DFT results

rev-vdW-DF2 run on SiH2Cl adsorbate on the Si-terminated (011) surface of IrSi (axis setting b < a < c) precovered with 8.9 Cl atoms per nm², 1.57 nm² cell (remark: the layer rearranges into a higher form than its reference, and a lower one may exist) finished: closest Si(ads)–Ir(surf) contact = 2.31 Å, closest H(ads)–Ir(surf) contact = 1.80 Å, closest Cl(ads)–Si(surf) contact = 2.29 Å, d_max(Si-H) within the adsorbate = 1.65 Å, Si–Cl bond length in the adsorbate = 2.30 Å
transition-state theory on RPBE//r2SCAN+rVV10 run on otherwise clean (110)-oriented InP surface, reaction C2H5* + H* → C2H6(g) (recombinative desorption) at two bonded surface atoms (In-C2H5 and P-H), 1.47 nm² cell (remark: r2SCAN+rVV10 missed its lab check on barriers; a higher saddle may lie on the way) finished: log10 of the rate coefficient for crossing the barrier, in s⁻¹, at 400 °C = 0.8, log10 of the rate coefficient for crossing the barrier, in s⁻¹, at 550 °C = 3.0, log10 of the rate coefficient for crossing the barrier, in s⁻¹, at 700 °C = 4.6
HSE06 hybrid DFT run on monoclinic ZrO2, substitutional Ti on the Zr site next to an O vacancy defect, charge +1, spin 1/2, on the O site with 3 Zr at a mean 2.09 Å, about C1 symmetry, nucleus: O with 1 Ti at 2.09 Å and 3 Zr at 2.16 to 2.30 Å, 2.09 Å from the atom with the most spin finished: smallest-magnitude principal value of the ¹⁷O hyperfine tensor = 0.09 MHz, oxygen-17 hyperfine interaction tensor eigenvalue with the middle absolute value = 3.87 MHz, ¹⁷O principal hyperfine coupling constant (largest in magnitude) = 4.65 MHz, core-polarization contribution to the ¹⁷O isotropic hyperfine coupling constant = -0.64 MHz
BEEF-vdW on rev-vdW-DF2 geometries run on bare Pd(111), ordered monolayer of the carboxylic acid C19H38O2 (R-COOH → RCOO* + ½ H2, R = octadecyl), 4.36 molecules per nm², 2 per cell (remark: this kind of calculation missed its lab check; r2SCAN+rVV10's magnetism here may be an artefact; such changes were mostly too negative) finished: Φ_coated − Φ_uncoated = -0.98 eV
B3LYP-D4/C-PCM run on intermediate in the aqueous cleavage of the Hf-O bond of Hf(OH)3-OY(OH)2(H2O) (a cluster model of doped or mixed HfO2) by F⁻, 3 further explicit waters, etchant at 1 mol/L, a path on which the metal first binds the new group; at this point: with the bond whole and a new group other than water on the metal finished: ∠(new bond, bond to LG) = 96 degrees
BEEF-vdW on rev-vdW-DF2 geometries run on bare Au(111), ordered monolayer of the alcohol C10H5F17O (R-OH → RO* + ½ H2, R = 1H,1H,2H,2H-perfluorodecyl), 3.43 molecules per nm², 1 per cell (remark: this kind of calculation missed its lab check; such changes were mostly too negative; without the herringbone reconstruction) finished: Φ_coated − Φ_uncoated = 1.17 eV
LC-ωPBE-D3(BJ)/SMD//B3LYP-D4 with no outer waters run on aqueous conversion of [MoO(HPO4)(H2O)4] (distorted octahedral, singlet, ligand bound by 1 phosphoryl O, protonated at phosphoryl O) to [Mo(H2PO4)(OH)3(H2O)2] (octahedral, triplet, ligand bound by 1 phosphoryl O, protonated at phosphoryl O ×2), balanced by liquid water; ligand, in any protonation state: phosphate (remark: not checked against measurements) finished: standard Gibbs energy change at 25 °C = -24.1 kJ mol⁻¹
r2SCAN+rVV10 run on suspended 6-cation-layer-thick membrane cut parallel to the (010) plane of polar orthorhombic HfO2 (Pmn2_1), indexed on a 3.4 × 5.1 × 3.8 Å cell, with 2 H2O taken up on each face per 26 Å² cell (remark: not checked against measurements) finished: excess energy over the bulk monoclinic (P21/c) polymorph and free H2O molecules at 0 K = 124.9 meV per cation, energy of the uncleaved crystal above the bulk monoclinic phase (space group P21/c) = 109.9 meV per cation
RPBE//rev-vdW-DF2 run on NbSi2(10-12) surface reaction CHC* → C2* + H* (Si-terminated slab, 11.7 at./nm² of preadsorbed Si), 1.53 nm² cell (remark: the surface itself rearranges; the layer has a lower arrangement that the search missed; the barrier may be too high, as the path starts above the reactants' lowest state; a lower path, on which other bonds change too, may exist) finished: barrier height from the adsorbed reactant to the transition state = 1.88 eV
RPBE ΔSCF on r2SCAN+rVV10 geometries run on bare Cu(111) surface, Sb atom (bonded to 3 N, and to 2 Cu of the surface) of intact adsorbed Sb(NMe2)3, coverage 1.14 per nm² (remark: its lab check passed, but had no case like this; its calibration, in a metal, may not carry over) finished: EB(Sb 3d5/2) (EF = 0, calibrated to one experimental line) = 527.98 eV
ωB97X-D3(BJ) (ωB97X-V for some structures) run on gas-phase ligand-exchange intermediate (reactants WO(CH3)2F2 + Al(CH3)3, products WO(CH3)3F + Al(CH3)2F), singlet, with both the old and the new bonds finished: entropy difference ΔS vs. free reactants (298 K, 1 bar) = -196.5 J/(mol K)
HSE06 ΔSCF on r2SCAN+rVV10 geometries run on amorphous Si2N2O with 1.7 NH2, 3.4 OH and 3.4 NH per nm², surface Si atom (bonded to 2 O and N, and to O of the adsorbate; 1.7 Å below the adsorbate-free surface's top heavy atom) beside reacted O3 (split into O2 (on Si) and H2NO (with NH2 from the slab, with no bond to the surface)), coverage 0.85 per nm² (remark: its lab check passed, but had no case like this; one small patch, and a learned potential made the glass; the surface is metastable, as it has a lower form; other products may be lower) finished: binding energy Eb of the silicon 2p3/2 level with respect to the vacuum level of the surface without adsorbates (calibrated to one measured line) = 107.34 eV, Si 2p3/2 binding energy shift relative to the substrate peak = 0.64 eV
harmonic transition-state theory on r2SCAN+rVV10//rev-vdW-DF2 run on the reaction Al(C2H5)(Cp)* → Al(C2H5)* + (Cp)* on Al/Rh-terminated RhAl(110) (remark: the same calculation in rev-vdW-DF2 missed its lab check on barriers; an adsorbate's ring lies on the surface, and has nearly left its metal) finished: log10 of the forward rate coefficient in s⁻¹ at 200 °C = 9.7, log10 of the forward rate coefficient in s⁻¹ at 300 °C = 10.4, log10 of the forward rate coefficient in s⁻¹ at 400 °C = 10.9
HSE06 hybrid DFT run on tetragonal InAlP2 [P-4m2], substitutional Sr on the In site, with the pure elements as reservoirs (remark: not checked against measurements) finished: ΔHf (EF = E_VBM + Eg/2) = 0.41 eV, lowest-formation-energy charge state at midgap = -1 e, formation energy at the VBM for charge state +2 = 0.69 eV, formation energy at the VBM for charge state 0 = 1.16 eV, formation energy at the VBM for charge state -1 = 1.54 eV
PBEsol on HSE06 geometries run on rutile SnO2 [P42/mnm], Co on Sn's site, charge +1, spin 1, about C2v symmetry, nucleus: Sn with 6 O at 2.06 to 2.09 Å, 3.15 Å from the atom with the most spin, mean of 2 alike (remark: the ground state is unsure; another electronic state than HSE06's; not a gapped ground state in this method) finished: integrated spin magnetization in the atom's Voronoi volume = -0.002 electrons
r2SCAN meta-GGA run on luzonite Ga3AlAs4, substitutional Cu on the Al site, an ordered alloy finished: Bader charge on Cu for defect charge state q = -2 = 0.19 e
r2SCAN-D4/SMD//B3LYP-D4 run on wet-etch step in which H3PO4 in water breaks the Si-O bond of the SiO2 cluster model Si(OH)2F-OSi(OH)3, no further explicit waters, etchant at 1 mol/L, an alternative to the lowest path found, associative path (remark: this method missed its lab check) finished: Δ‡G at 25 °C (greatest increase from the reactants or any preceding local minimum) = 62.9 kJ mol⁻¹
r2SCAN+rVV10 run on α-cristobalite SiO2(101) with a single-silanol density of 4.9 nm⁻², band of the antisymmetric Mo-Cl stretch of Cl bonded to Mo (one mode per cell) at the reacting site after the step O-MoCl4* + AlMe3 → O-MoMeCl3* + AlMe2Cl (earlier: MoCl5 binds at O-H and loses Cl as HCl), 1.6 nm² cell (remark: such values missed their lab check in r2SCAN+rVV10; the product may have lower forms; less sure, as it couples to atoms that were held) finished: harm. freq. = 376 cm⁻¹, harmonic frequency with H replaced by D = 373 cm⁻¹
HSE06 hybrid DFT run on vacancy on the Ga site near the interface of SiO2 on both polar surfaces of GaN, 3.3 Å into the GaN from interface 1, the Ga face, (0001), of GaN against SiO2, at a site bonded to 4 N (remark: one site in one model; the defect moves or rebonds away from this site; a broken-symmetry spin state; this method missed its lab check) finished: spacing of the (q/q−1) and (q+1/q) charge transition levels, U_eff = ε(q/q−1) − ε(q+1/q), at q = +2 = 0.33 eV, spacing of the (q/q−1) and (q+1/q) charge transition levels, U_eff = ε(q/q−1) − ε(q+1/q), at q = +1 = -0.59 eV
r2SCAN with half a core hole run on amorphous Ga-Zn oxide (Ga:Zn = 1:1), O atom (neighbours Ga at 1.85 Å (which has 4 O), Ga at 1.94 Å (4 O), Ga at 2.00 Å (5 O), Zn at 2.13 Å (4 O); 3.28 Å from the defect) at an O vacancy (charge +2; the missing O was bonded to 2 Ga and 1 Zn; nearest metals Ga at 2.7 Å, Ga at 3.2 Å, Ga at 3.3 Å, Zn at 3.4 Å and Ga at 3.5 Å) (remark: such values missed their lab check; a learned potential made the glass; includes a lasting rearrangement of the glass) finished: O K-edge XAS onset shift vs. the same atom in the defect-free structure = -0.15 eV, O K-edge XANES centroid shift (same atom, with defect minus without) = 0.52 eV
ωB97X-D3(BJ) run on bimolecular oxidative-addition reaction between Mo(CO)5(g) and HBr(g) producing MoHBr(CO)5(g) (remark: the path may end in a higher isomer of the product) finished: ΔS of reaction at 1 bar and 298 K = -135.6 J/(mol K), zero-point vibrational energy contribution to the heat of reaction = 5.7 kJ mol⁻¹
rev-vdW-DF2 run on the reaction Ru(EtCp)2* → Ru(EtCp)* + (EtCp)* on Al-terminated RuAl(100) precovered with 13.6 H per nm², 1.61 nm² cell (remark: this method missed its lab check on clean surfaces' barriers; DFT didn't follow the whole path) finished: barrier height from the adsorbed reactant to the transition state = 1.39 eV
DD-RSH-CAM run on rhombohedral BaTiO3 [R3m], Cd on Ba's site (remark: a further charge may be stable) finished: highest stable charge state = 4 e, lowest stable charge state q = 0.00 e
r2SCAN meta-GGA run on monoclinic YAl3N4 [Cm], substitutional K on the Al site, an ordered alloy, on the 2a site with 4 N neighbours at a mean 1.95 Å (remark: this charge state isn't settled) finished: m_loc(K), q = +3, PAW-sphere projection = 0.00 μ_B